DFT results

Hf2NbCN2 (Imm2)
functional: SevenNet-l3i5 (machine-learned potential)
bulk modulus: 262 GPa

Ni2SnGe3 (Pn-3m)
functional: MACE-MPA-0 (machine-learned potential)
bulk modulus: 102 GPa

Co8AgPd (C2/m)
functional: EAM (force field)
bulk modulus: 168 GPa

MnWPt10 (C2/m)
functional: MACE-MPA-0 (machine-learned potential)
remark: not the ground state
bulk modulus: 253 GPa

TiNi5 (Cmmm)
functional: PBEsol
bulk modulus: 220 GPa

RhAgCu2 (Fm-3m)
functional: PBEsol
bulk modulus: 177 GPa

Cd7ZnTe8 (P3m1)
functional: PBEsol
bulk modulus: 42 GPa

CaLaAgGa (F-43m)
functional: HSE06
bulk modulus: 48 GPa